DFT results

a-In-Ga-O (cation ratio In:Ga = 1:2), O atom (bonded to 1 In and 2 Ga; 2.54 Å from the defect) at an O vacancy holding two H (charge 0; as two H on metals; the missing O was bonded to 2 In and 1 Ga; nearest metals Ga at 1.9 Å, Ga at 2.7 Å, In at 2.9 Å, Ga at 3.2 Å and In at 3.3 Å) / HSE06 on r2SCAN geometries (remark: such values missed their lab check; a learned potential made the glass) / ¹⁷O NMR quadrupolar coupling parameter C_Q 6.53 MHz
the reaction Rh(CH2CHCH2)(CO)2* → Rh(CO)2* + CH2CHCH2* on Si-terminated MnP-type RhSi(011) (axes b < a < c) precovered with 12.6 Si per nm², 1.58 nm² cell / harmonic transition-state theory on optB88-vdW//rev-vdW-DF2 (remark: the same calculation in rev-vdW-DF2 missed its lab check on clean surfaces' barriers; an adsorbed state may be short-lived; the search may have missed a lower arrangement of the layer; may be too fast, as any rise to the separated fragments isn't counted) / log10(k$_{1}$/s⁻¹), forward step, T = 200 °C 12.0 / log10(k$_{1}$/s⁻¹), forward step, T = 300 °C 12.4 / log10(k$_{1}$/s⁻¹), forward step, T = 400 °C 12.7
a-In-Ga-O (cation ratio In:Ga = 3:1), O atom (bonded to 3 In; 1.47 Å from the defect) at interstitial H (charge -1; as a hydroxyl; nearest metals In at 2.3 Å, In at 2.4 Å, In at 2.7 Å, In at 2.9 Å and In at 2.9 Å) / LAK on r2SCAN geometries (remark: such values missed their lab check; a learned potential made the glass; metals trap two of the electrons, and in HSE06 such forms are almost never as stable as charge +1) / ¹⁷O NMR quadrupolar coupling parameter C_Q 5.16 MHz
alpha-Al$_{2}$O$_{3}$ (R$\bar{3}$c), N–Hf complex (NO–HfAl), charge -1, spin 1/2, about C1 symmetry, nucleus: Hf with 1 N at 2.05 Å and 5 O at 2.06 to 2.21 Å, part of the defect and with the most spin / r2SCAN on HSE06 geometries / N↑ − N↓ in the atom's Voronoi cell 0.626 electrons
wurtzite ZnO (P63mc), Tc on Zn's site, charge +3, spin 1, about C3v symmetry, nucleus: O with 3 Zn at 1.97 Å and 1 Tc at 2.11 Å, 2.11 Å from the atom with the most spin / HSE / a$_{iso}$(¹⁷O) 3.13 MHz / electron–nuclear dipolar coupling constant T for ¹⁷O (A∥ = A$_{iso}$ + 2T) 1.22 MHz / e²qQ/h for ¹⁷O -1.07 MHz / asymmetry of the EFG tensor 0.00 / N↑ − N↓ in the atom's Voronoi cell 0.018 electrons / net s-electron spin within the atom's projector augmented-wave sphere -0.001 electrons
Si0.5Ge0.5(100), with OH on each dimer's Si and H on its Ge, on alternate sides of the row, band of the Si-O stretch of OH bonded to Si (mixed with the bend of OH bonded to Si; motion of the slab's own bonds; one mode per cell) at the reacting site after the step O-H* + Hf(NMe2)4 → O-Hf(NMe2)3* + HNMe2, 1.2 nm² cell / rev-vdW-DF2 (remark: one random arrangement of the alloy; the product may have lower forms) / harmonic vibrational wavenumber ν̃ 769 cm^-1
Me-amd adsorbed on Al-terminated Ni2Al3(10-11), Me-amd: N,N'-dimethylacetamidinate / rev-vdW-DF2 (remark: this method missed its lab check) / ΔE$_{form}$ with CH$_{4}$, NH$_{3}$ and H$_{2}$ gases as the energy reference 1.85 eV
the reaction Ni(acac)2* → Ni(acac)* + acac* on Al/Ni-terminated NiAl(110) precovered with 21.9 Ni per nm², 1.64 nm² cell, acac: acetylacetonate / r2SCAN+rVV10//rev-vdW-DF2 (remark: the same calculation in rev-vdW-DF2 missed its lab check on clean surfaces' barriers; may include the slab's own magnetism; only an estimate, as no saddle converged; it binds differently on the clean surface; the clean surface's value is doubtful) / coverage-induced shift of the transition-state energy from its clean-surface value, both relative to the gas phase -1.02 eV